{"formula": "Pb₂Zn₂KRb₃", "sg": "Pm", "case": "using the Rb₃KCd₂Pb₂ cell parameters", "xc": "HSE06", "calculated min. direct gap [eV]": 0.698}
{"formula": "platinum ditelluride (PtTe₂)", "sg": "P3̄m1", "case": "biaxially strained by +1% in the (0001) plane", "xc": "r²SCAN", "remark": "doubtful", "Fermi-surface average of vF [10⁵ m/s]": 5.038}
{"formula": "Pd₅Co", "sg": "P6̄m2", "case": "+1.6% biaxial strain in (0001), no Poisson relaxation", "xc": "PBEsol+DMFT", "largest long-lived d-shell local moment in the paramagnetic state [μB]": 1.896, "largest instantaneous d-electron local moment [μB]": 2.054}
{"formula": "PdCu₃Ca₂Ge₂P₂", "sg": "C2", "case": "biaxially strained by +2.4% in the (001) plane", "xc": "SevenNet-0 (machine-learned potential)", "E_strain [meV atom⁻¹]": 4.493, "avg. in-plane stress (+ = tension) [GPa]": 1.784}
{"formula": "AuAgMo₁₆", "sg": "C2/m", "xc": "PET-MAD-S 1.6 (machine-learned potential)", "mean atomic volume [Å^3/atom]": 16.1}
{"formula": "TaCr2", "sg": "Fd-3m", "xc": "r2SCAN+rVV10", "DOS within ~0.2 eV of EF [states/eV per atom]": 0.870}
{"formula": "CdPb₃Se₂Te₂", "sg": "R3̄m", "xc": "r²SCAN", "harmonic mean of the directional hole effective masses [m0]": 0.341}
{"formula": "Sc₄SbTe₄", "sg": "C2/m", "case": "+2% strain along the [001] axis, no transverse cell relaxation", "xc": "r2SCAN+SOC", "calculated band-gap energy [eV]": 0.00}
{"formula": "ZnPtF6", "sg": "R-3", "xc": "B3LYP", "calculated min. direct gap [eV]": 4.538}
{"formula": "La₂RbTlO₄", "sg": "P6̄m2", "case": "using the CsRbLa₂O₄ cell parameters", "xc": "r²SCAN", "bulk modulus B0 [GPa]": 59}
{"formula": "barium metaniobate (BaNb₂O₆)", "sg": "Pmma", "xc": "EV93", "remark": "doubtful: the result may have an error that comes from the set-up or the analysis", "electron effective mass m* [m0]": 0.67}
{"formula": "CO2-III", "sg": "Cmce", "xc": "r2SCAN+D3(BJ)", "calculated band-gap energy [eV]": 7.22}
{"formula": "Ga₄SbAs₃", "sg": "Pm", "xc": "PBEsol", "mean atomic volume [Å^3/atom]": 24.1}
{"formula": "ReVMo₂Te₈", "sg": "Imm2", "case": "biaxially strained by +1% in the (010) plane", "xc": "r2SCAN+rVV10", "calculated min. direct gap [eV]": 0.711}
{"formula": "Ni₆CoSb", "sg": "P4/mmm", "case": "biaxially strained by -0.5% in the (110) plane", "xc": "PBEsol+DMFT", "calculated band-gap energy [eV]": 0.00}
{"formula": "V₂RbS₂O", "sg": "P4/mmm", "case": "using the CsV₂S₂O cell parameters", "xc": "r2SCAN+D3(BJ)-ATM", "DOS within ~0.4 eV of EF [states/eV per atom]": 0.298, "maximum atom-resolved spin moment [μB]": 1.731}
{"formula": "Ni₄PdTi", "sg": "F4̄3m", "case": "+2.4% strain applied along the [001] axis", "xc": "PET-OMat-S (machine-learned potential)", "E_strain [meV atom⁻¹]": 4.559, "uniaxial stress σ (positive in tension) [GPa]": 4.913}
{"formula": "AgScSrTe₃", "sg": "C2/m", "xc": "rSCAN", "remark": "doubtful: it includes the strain energy of another functional's geometry", "relative total energy (P21/m phase taken as zero) [meV atom⁻¹]": 48.00}
{"formula": "PtBaK₂O₄", "sg": "I4̄m2", "case": "biaxially strained by +2% in the (001) plane", "xc": "PBEsol", "DOS within ~0.2 eV of EF [states/eV per atom]": 1.397, "E_strain [meV atom⁻¹]": 7.256, "avg. in-plane stress (+ = tension) [GPa]": 3.335}
{"formula": "TaW2S4Se2", "sg": "P3m1", "case": "+0.75% biaxial strain in the (0001) plane", "xc": "rev-vdW-DF2", "calculated band-gap energy [eV]": 0.00}
{"formula": "Pd2CuGa", "sg": "P4/mmm", "xc": "mBEEF", "DOS within ~0.2 eV of EF [states/eV per atom]": 0.182, "Fermi-surface average of vF [10⁵ m/s]": 6.512}
{"formula": "Ni₇V", "sg": "I4/mmm", "xc": "OFR2", "remark": "doubtful: it includes the strain energy of another functional's geometry", "ΔEf [eV atom⁻¹]": -0.12}
{"formula": "Cu₁₀Ni₅Co", "sg": "Cmmm", "xc": "r²SCAN", "magnetic moment per atom [μB/atom]": 0.18}
{"formula": "Mn₂LaBaS₅", "sg": "P4/mmm", "case": "biaxially strained by +0.75% in the (001) plane", "xc": "PBEsol", "mean atomic volume [Å^3/atom]": 21.6}
{"formula": "Au₂Co₇Y₃", "sg": "R3̄m", "xc": "r²SCAN", "ΔEf [eV atom⁻¹]": -0.20}
{"formula": "Al₄Ga₃InN₈", "sg": "R3m", "xc": "r²SCAN", "mean atomic volume [Å^3/atom]": 11.4}
{"formula": "WInO4", "sg": "P-3m1", "case": "-2% biaxial strain in the (10-10) plane", "xc": "r²SCAN", "E_strain [meV atom⁻¹]": 3.446, "avg. in-plane stress (+ = tension) [GPa]": -1.285}
{"formula": "CuLi₂SbS₄", "sg": "Pc", "case": "+2% biaxial strain in (001), no Poisson relaxation", "xc": "HSE06", "calculated min. direct gap [eV]": 2.056, "50th-percentile optical transition energy [eV]": 6.541}
{"formula": "CrZn₂O₄", "sg": "C2/c", "case": "using the Zn₂WO₄ cell parameters", "xc": "BLYP", "maximum atom-resolved spin moment [μB]": 1.708}
{"formula": "zinc fluorogermanate (ZnGeF₆)", "sg": "P3̄1c", "xc": "OFR2", "remark": "doubtful", "harmonic mean of the directional hole effective masses [m0]": 4.723}
{"formula": "Ta3Nb4Fe", "sg": "P4/mmm", "case": "spins ferromagnetic", "xc": "WC", "magnetic moment per atom [μB/atom]": 0.06}
{"formula": "NbBi₂KO₆", "sg": "C2/m", "xc": "r²SCAN", "volumetric mass density [g cm⁻³]": 6.847, "avg. NN distance rNN [Å]": 2.098, "length of lattice vector a [Å]": 12.67, "length of lattice vector b [Å]": 5.666, "cell parameter along the c axis [Å]": 9.155, "lattice angle β of the conventional cell [°]": 107.5}